First-principles data

compound; symmetry; case; method; mean lattice thermal conductivity in HSE06 at 300 K [W/(m K)]; lattice thermal conductivity in its worst direction at 300 K by the Boltzmann equation in HSE06 [W/(m K)]; ratio of the best direction's lattice thermal conductivity to the worst's at 300 K by the Boltzmann equation in HSE06; mean width of the phonons, as a share of their frequency, at 300 K by the Boltzmann equation in HSE06 [%]; share of the lattice thermal conductivity that is tunnelling between modes at 300 K by the Boltzmann equation in HSE06 [%]
NaCaTiTaO6; P21, No. 4; temperature: 300; Boltzmann equation in the hybrid HSE06; 3.32; 3.23; 1.06; 3.10; 23.38